Computed values

MACE-MPA-0 (machine-learned potential) predicts that hexagonal Ba2PtCoSb2 in #187 (remark: without LO-TO splitting) has an ω_max(Γ) of 167 cm^-1.